First-principles data

trigonal InGa₃Se₄ (space group P3m1)
functional: r²SCAN+rVV10
density: 5.15 g/cm³
energy above competing phases: 19 meV/atom
cohesive energy: 3.46 eV/atom

orthorhombic PbSc₂O₄ (space group Pnma)
functional: r²SCANh
electronic permittivity: 5.30
lowest optical vibration at Γ: 19 cm⁻¹
highest vibration at Γ, with the longitudinal shift: 647 cm⁻¹

τ-MnAl (space group P4/mmm)
functional: DFT-r2SCAN
density: 4.90 g/cm³
energy above competing phases: -66 meV/atom
cohesive energy: 3.74 eV/atom
states at Fermi level: 0.36 per eV per atom
lab value: MnAl (τ (L1_0), P4/mmm): density = 5.2 g/cm³

orthorhombic TiWO₄ (space group Cmcm), (021) slab
functional: r²SCAN+rVV10
surface energy: 1.65 J/m²

willemite-II trisilicon tetranitride
functional: HSE06 with spin-orbit coupling where it matters, at 300 K
density-of-states mass of the electrons in HSE06: 2.67 mₑ

tetragonal Ba₃In₂O₆ (space group I4/mmm)
functional: the Bethe-Salpeter equation (on r²SCAN's bands, from G0W0's gap), with any spin-orbit correction
photon energy of the first bright exciton, with its try's spin-orbit shift: 2.85 eV

rhombohedral BaNi₄O₈ (space group R3̄m)
functional: r²SCAN+U with the gap of HSE06, with independent particles
film's extinction coefficient k at 365 nm: 0.87
film's refractive index n at 365 nm: 3.15

triclinic Ir₂Te₅ (space group P1)
functional: r²SCAN+rVV10
density: 10.02 g/cm³
energy above competing phases: 28 meV/atom
cohesive energy: 4.24 eV/atom
states at Fermi level: 0.43 per eV per atom